Task: estimate the PBEsol result for Mo substituting for Pt in CoPt3 (Pm-3m) (1 in 24).
Answer: energy of substitution -0.76 eV